Calculations on Al2 B1 In2 P5 in Cm (+1.2% equibiaxial strain in (010)) with DFT (r2SCAN) yield a strain energy Es of 3.429 meV/atom and an average in-plane stress (tensile positive) of 2.296 GPa.
With OFR2, we obtain for Co2 Nb1 Ru2 Ti1 in Imm2 a calculated VBM–CBM gap of 0.00 eV.
Calculations on C1 Ta1 Ti2 in P6_3/mmc with r2SCAN+SOC yield a density of states N(E) averaged over approximately EF ± 0.2 eV of 0.899 states/eV per atom.
Calculations on Co1 Mg4 S1 Te4 in I-4 with mBEEF yield a largest single-site spin moment (m_max) of 2.387 Bohr magnetons.
Calculations on Ag3 Cu1 Hg2 S8 Si2 in P1 with DFT-PBEsol yield a calculated smallest valence-to-conduction band gap at the same k-point of 0.495 eV.
With DFT (r2SCAN), we obtain for As3 B5 P1 Sb1 in R3m (+0.5% equibiaxial strain in (0001)) an out-of-plane strain ε⊥ for the (0001) orientation of -0.110 %.
With hybrid DFT (HSE06), we obtain for LiNbO2 in P63/mmc (+1.5% uniaxial strain along [1-100]) a calculated smallest valence-to-conduction band gap at the same k-point of 2.288 eV, a direction-averaged hole mass mh (harmonic mean) of 0.619 m_e, a strain energy Es of 2.376 meV/atom and a uniaxial stress σ (positive in tension) of 6.181 GPa.
Calculations on Ta1 Ti2 in Fd-3m (at the lattice parameters of TaV2) with DFT-PBEsol yield a density of states N(E) averaged over approximately EF ± 0.2 eV of 1.663 states/eV per atom and a largest single-site spin moment (m_max) of 0.000 Bohr magnetons.